First-principles data

compound & space group & system & theory & remark & result \\
\hline
cubic V$_{6}$MoAl & Pm$\bar{3}$, No. 200 & indium atom occupying an aluminum lattice site (In$_{Al}$), 1 in 4 & r²SCAN+D3(BJ)-ATM & - & density of states within about 0.4 eV of the Fermi energy 0.989 states/eV per atom \\
orthorhombic TaAu$_{5}$ & Amm2, No. 38 & zirconium atom occupying a tantalum lattice site (ZrTa), 1 in 6 & MVS & - & density of states within about 0.4 eV of the Fermi energy 0.474 states/eV per atom \\
Co5Ag3 & P1 & Cd substituting for Ag (next to 6 Ag and 6 Co), 1 in 12 & HSE12s & doubtful: the cells may be in different spin or electronic states, so their differences needn't come from the stated change & density of states within about 0.4 eV of the Fermi energy 0.229 states/eV per atom; spin polarization ratio near the Fermi energy -10.75 %; net spin magnetic moment per cell 43.19 μB; maximum local spin moment 2.390 μB \\
TaMoTe$_{4}$ & - & bismuth atom occupying a tellurium lattice site (BiTe) (site 2 of 4) in a sheet, 1 in 24 & DFT (PBEsol) & - & density of states within about 0.4 eV of the Fermi energy 0.369 states/eV per atom \\
Rh5Sn & Cmmm & - & HSEsol & - & density of states within about 0.4 eV of the Fermi energy 0.760 states/eV per atom \\
trigonal Ti$_{3}$Nb$_{2}$W$_{2}$N$_{7}$ & P3m1, No. 156 & - & DFT-LDA & - & density of states within about 0.4 eV of the Fermi energy 0.387 states/eV per atom \\
tetragonal MnCo$_{2}$Sn & P4/mmm, No. 123 & germanium atom occupying a tin lattice site (GeSn), 25% Ge & LDA (VWN) & - & density of states within about 0.4 eV of the Fermi energy 0.601 states/eV per atom; spin polarization ratio near the Fermi energy 24.58 %; net spin magnetic moment per cell 19.89 μB; maximum local spin moment 3.038 μB \\
rhombohedral Y$_{8}$PtSe$_{3}$S$_{4}$ & R$\bar{3}$m, No. 166 & - & DFT (PBEsol) & - & density of states within about 0.4 eV of the Fermi energy 0.460 states/eV per atom \\
Pd2Au2Cu & C2/m & - & HSE03 & - & density of states within about 0.4 eV of the Fermi energy 0.276 states/eV per atom \\
hexagonal BaAu$_{4}$In$_{6}$ & P$\bar{6}$m2, No. 187 & neutral missing gold atom (VAu) (8-fold site), 33-atom cell & optB88-vdW & - & density of states within about 0.4 eV of the Fermi energy 0.378 states/eV per atom \\
tetragonal Rb$_{5}$Hg$_{19}$ & I4/m, No. 87 & aluminum atom occupying a mercury lattice site (AlHg) (4-fold site), 1 in 19 & DFT (PBEsol) & - & density of states within about 0.4 eV of the Fermi energy 0.383 states/eV per atom \\
hexagonal Nb$_{12}$Al$_{5}$SiC$_{6}$ & P$\bar{6}$2m, No. 189 & - & MS0 & - & density of states within about 0.4 eV of the Fermi energy 0.351 states/eV per atom; ΔH$_{mix}$ relative to Nb$_{2}$AlC (P63/mmc) and Nb$_{2}$SiC (P63/mmc) 5.907 meV atom⁻¹ \\